Al<sub>2</sub>Rh<sub>3</sub>Sc [P-3m1]; r2SCAN; shear elastic modulus 100 GPa; E 255 GPa; transverse contraction ratio 0.28; crystal density 7.92 g/cm^3; bulk modulus (K) 189 GPa; universal elastic anisotropy index 0.01